Computed values

With MACE-MPA-0 (machine-learned potential), we obtain for Hg6S5Te in P3m1 a ΔEf of -0.12 eV/atom.
With DFT (PBEsol), we obtain for TaHf2Si3C6 in P3m1 (at the lattice parameters of TaTi2Si3C6) (remark: doubtful: the average over energy may be far from the value at the Fermi level itself, and can even change the other way) a mean density of states in a window of roughly ±0.4 eV centred on EF of 0.174 states/eV per atom.
Calculations on CdBe2N2 in P-3m1 with DFT (LDA) (remark: doubtful: it includes the strain energy of another functional's geometry) yield a ΔEf of -0.67 eV/atom.
With DFT (PBEsol), we obtain for Al3S4 in Fd-3m (+1.12% shear strain between [001] and [110]) an average nearest-neighbor distance ⟨dNN⟩ of 2.329 Å, a shortest bond length from Al to its first coordination sphere of 2.290 Å and a longest Al–neighbour distance in the first coordination sphere of 2.431 Å.
Calculations on WC-type MoN in P-6m2 (+1.6% biaxial strain in the (0001) plane) with DFT (LDA) yield a lowest zone-center optical phonon frequency (negative if imaginary) of 503.5 1/cm.
Calculations on Hf2TiCN2 in I4mm with DFT (PBE) (remark: doubtful: it includes the strain energy of another functional's geometry) yield a ΔEf of -1.43 eV/atom.
With DFT (PBEsol), we obtain for TaNb2C3 in Immm a mean density of states in a window of roughly ±0.2 eV centred on EF of 0.338 states/eV per atom.
With DFT (LDA), we obtain for Co3PdGeSi3 in R3 a mean density of states in a window of roughly ±0.2 eV centred on EF of 0.442 states/eV per atom.
With DFT (LDA), we obtain for CrMoC2 in R-3m ((0001) in-plane biaxial strain of +2%, no out-of-plane cell relaxation) a mean density of states in a window of roughly ±0.2 eV centred on EF of 0.511 states/eV per atom, a mean Fermi velocity ⟨vF⟩ of 3.725 10⁵ m/s, an electron spin polarization in an energy window around EF of 25.19 % and a largest on-site spin moment of 2.047 μ_B.
Calculations on InPS4 in I-4 with optB88-vdW yield a CBM effective mass of 0.35 m₀.
Calculations on Ga2TeS in P4/mmm (4 GPa) with PET-OMat-S (machine-learned potential) yield a mean atomic volume of 21.2 Å3/atom.
With PET-OMat-S (machine-learned potential), we obtain for In6AlSb2As5 in Cm (remark: without LO-TO splitting) a maximum zone-center phonon frequency (no LO-TO splitting) of 307 1/cm.